First-principles data

Within HSE06 ΔSCF on r2SCAN+rVV10 geometries, a surface Al atom (bonded to 3 N, and to C of the adsorbate; 1.7 Å below the adsorbate-free surface's top heavy atom) beside intact adsorbed AlMe2Cl on F/AlN(0001) at θ = 0.75 F per surface Al (surface coverage 1.00 nm⁻²) (remark: its lab check passed, but had no case like this; the slab has an unscreened polarization field; the slab's own field lowers the top's lines by roughly 0.55 eV against the substrate's; its calibration, in a metal, may not carry over; at best metastable, as a reacted form is lower; a bond of the surface opens) is found to have an Al 2p3/2 BE (vs. E_vac of the adsorbate-free surface, one-point calibration to experiment) of 80.09 eV. Within RPBE ΔSCF on r2SCAN+rVV10 geometries, a surface Al atom (bonded to 8 Al, and to Ru of the adsorbate; 0.1 Å below the adsorbate-free surface's top heavy atom; one of 2 alike) beside the adsorbed product of the step RuCp2 → Ru(C5H5)* + C5H5* on bare Al(111) (coverage 0.91 per nm²) (remark: its lab check passed, but had no case like this; the product may have lower forms) is found to have a BE(Al 2p3/2) relative to the Fermi edge with single-line experimental calibration of 72.23 eV and a ΔBE(Al 2p3/2) vs. the substrate peak of -0.41 eV. A surface Al atom (bonded to 3 O, and to F of the adsorbate; 0.3 Å above the adsorbate-free surface's top heavy atom; one of 3 alike) beside intact adsorbed TaF5 on clean α-Al2O3(0001) (surface coverage 0.73 nm⁻²) was studied in PBEsol ΔSCF on r2SCAN+rVV10 geometries (remark: its lab check passed, but had no case like this; its calibration, in a metal, may not carry over), where its Al 2p3/2 BE (vs. E_vac of the adsorbate-free surface, one-point calibration to experiment) equals 79.14 eV.